Calculated properties

* Ag1 Ga1 Te2 (Pna2₁), temperature: 900, bands: hse06, carriers: electrons, doping: 19: phonons at Γ and the response to a field (r2SCAN) static dielectric constant εs (AMSET input) 11.5, effective polar optical phonon energy ħω_po 21 meV